Computed values

When SrAu₂In(10-10) surface (space group P6₃/mmc) (12.4 Å thin film) is calculated with HSE (remark: doubtful: it includes the strain energy of another functional's geometry), the surface energy γ is 0.84 J/m².
We ran r²SCAN on the (110) surface of RuSn4 (space group Ccce) (11.0 Å film) and found that its surface energy γ is 0.79 J/m².
We ran DFT-LDA on perovskite cadmium metastannate(100) surface (8.4 Å thin film) (remark: doubtful: it includes the strain energy of another functional's geometry) and found that its surface energy γ is 1.43 J/m².
When the (010) surface of Zr3C2O (space group C2/m) (9.8 Å film) is calculated with BEEF-vdW (remark: doubtful: it includes the strain energy of another functional's geometry), the surface energy γ is 2.28 J/m².
We ran r²SCAN on the (110) surface of IrInO4 (space group I41md) (7.0 Å film) and found that its surface energy γ is 1.37 J/m².
When K₂HgTe₂(010) surface (space group C2/m) (10.6 Å thin film) is calculated with r²SCAN, the surface energy γ is 0.14 J/m².
We ran SevenNet-l3i5 (machine-learned potential) on Pb₂CdS₃(001) surface (space group Immm) (12.1 Å thin film) and found that its surface energy γ is 0.27 J/m².
When Mg₂Sc₃Ni₂(110) surface (space group Cmmm) (7.2 Å thin film) is calculated with GGA-PBEsol, the surface energy γ is 1.43 J/m².